Co2AuSi4 in R-3m, Ag substituting for Au, 1 in 4
functional: HSE06
remark: doubtful: it includes the strain energy of another functional's geometry
substitution energy: 0.5 eV

Ag4Zn3 in I4/mmm, neutral Zn vacancy (next to 8 Ag and 4 Zn), 35-atom cell, Zn-rich
functional: PBEsol
remark: doubtful
formation energy E_f: 0.7 eV

palmierite-type strontium orthovanadate, copper atom occupying a vanadium lattice site (Cu_V), sublattice concentration 1/4
functional: r2SCAN
remark: doubtful: the cell's symmetry or starting geometry may have kept it from a lower structure
substitution energy: 11.5 eV

beryllium zinc telluride BeZn7Te8 in #38
functional: LDA
theoretical largest energy gap near the Fermi level: 1.288 eV
theoretical HOMO-LUMO gap: 1.288 eV

Ru-Ni-Pt-Al compound Ru2Ni3PtAl6 in #123, silver atom occupying a ruthenium lattice site (AgRu), sublattice concentration 1/8
functional: vdW-DF2
density of states within about 0.4 eV of the Fermi energy: 0.380 states/eV per atom

BaIr2B2 in I4/mmm, (101) surface, 11.1 Å film
functional: PBEsol+SOC
work function Φ: 4.2 eV

BeAg2GeS4 in I-4, Bi substituting for Ge, 1 in 4
functional: DD-r2SCANH
theoretical largest energy gap near the Fermi level: 1.319 eV
theoretical HOMO-LUMO gap: 0.955 eV
total spin magnetic moment of the cell: 1 Bohr magnetons
largest on-site spin moment: 0.148 Bohr magnetons

lithium palladium bromide Li2PdBr6 in #162
functional: HSE06+D3
unit cell dimension a: 6.514 Å
c-axis lattice parameter: 6.429 Å
mass per unit volume: 4.215 g/cm³
nearest-neighbor distance averaged over all atoms: 2.515 Å
average layer spacing d_avg: 6.429 Å